Calculated properties

1. CuSn₂Ta in P4/nmm: r²SCAN states at the Fermi level 0.29 per eV per atom
2. Fe₂Ge in I4/mmm: r²SCAN states at the Fermi level 0.59 per eV per atom
3. N₂Ti₃ in R-3c: r²SCAN states at the Fermi level 0.39 per eV per atom
4. MnGe in P213: r²SCAN states at the Fermi level 0.41 per eV per atom
5. Au₃Ba₃Pd₂ in Cmcm: r²SCAN states at the Fermi level 0.31 per eV per atom
6. InY₈Zn₂ in C2/m: r²SCAN states at the Fermi level 0.81 per eV per atom
7. Pb₂TcTh₆ in P-62m: r²SCAN states at the Fermi level 0.94 per eV per atom
8. Al₇La₈MgO₂₄ in Pm-3m: r²SCAN states at the Fermi level 0.35 per eV per atom
9. F₄Hg₂Pu in C2/m: r2SCAN+U states at the Fermi level 0.64 per eV per atom
10. Ag₅La₄Pd₂ in P2/m: r²SCAN states at the Fermi level 0.67 per eV per atom
11. Ba₂HfIrO₆ in Fm-3m: r²SCAN states at the Fermi level 0.36 per eV per atom
12. In₃Pd₂Ti₃ in P-62m: r²SCAN states at the Fermi level 0.44 per eV per atom
13. HoOsB4 in Pbam: r²SCAN states at the Fermi level 0.13 per eV per atom
14. As₂CaNi in I-4m2: r²SCAN states at the Fermi level 0.50 per eV per atom
15. Ga₅La₂Rh in Cmcm: r²SCAN states at the Fermi level 0.33 per eV per atom
16. Mg2Pd5Ag in I4/mmm: r²SCAN states at the Fermi level 0.68 per eV per atom